Simulation summary

Crystal; Space group; Theory; Distance to the next valence band [eV]
Ba2InO3I; P4/nmm; r2SCAN+rVV10; 0.00